Computed values

Crystal & Space group & System & Functional & Remark & Result \\
\hline
trigonal V$_{2}$Pt$_{3}$S$_{4}$Se$_{6}$ & P3m1, #156 & (0001) biaxial strain, ε = +0.75% & HSE06+D3(BJ) & - & largest spin moment on one atom 1.391 μB \\
rhombohedral NiCo$_{4}$Ge$_{2}$ & R-3m, #166 & (0001) biaxial strain, ε = -0.75% & HISS & - & net magnetic moment 1.04 μB per atom \\
trigonal Fe$_{3}$Al$_{2}$Si & P-3m1, #164 & - & PBEsol & - & density of states within about 0.2 eV of the Fermi level 0.909 states/eV per atom; spin polarisation near the Fermi level -34.51 %; shear modulus (Hill average) 130.1 GPa; Young's modulus (Hill average) 324.8 GPa; elastic constant C11 407.9 GPa; elastic constant C12 134.3 GPa \\
PbBeZnSe3 & P3m1 & - & GLLB-SC & - & hole mass (harmonic mean over directions) 0.457 m_e \\
Ga2SiSe & Aem2 & - & MS2 & doubtful: it includes the strain energy of another functional's geometry & energy relative to the I-42d order 26.20 meV/atom \\
PtFePdNi & P2/m & - & PBEsol & - & lowest optical phonon at the zone centre (negative if imaginary) 74.11 cm⁻¹ \\
rhombohedral GeSc$_{2}$Te$_{4}$ & R3m, #160 & - & LDA & - & volume 27.3 Å³ per atom \\
hexagonal CaCu & P6$_{3}$/mmc, #194 & - & PBEsol+SOC & doubtful & density of states within about 0.2 eV of the Fermi level 0.531 states/eV per atom \\
FeCdGe2As4 & I-4 & - & MACE-MPA-0 (machine-learned potential) & - & shear modulus (Hill average) 16.22 GPa; Young's modulus (Hill average) 44.10 GPa; elastic constant C11 62.51 GPa; elastic constant C12 49.24 GPa; elastic constant C13 44.09 GPa; elastic constant C33 69.08 GPa \\
orthorhombic Ag$_{2}$BiScSe$_{4}$ & Amm2, #38 & - & HSE06 & - & calculated band gap 1.40 eV \\
orthorhombic CTe$_{2}$ (carbon ditelluride) & Pbcn, #60 & (001) biaxial strain, ε = -1.6% & HSEsol & - & calculated band gap 1.38 eV \\
TiSe2 & Pa-3 & - & LDA & - & bulk modulus 101 GPa \\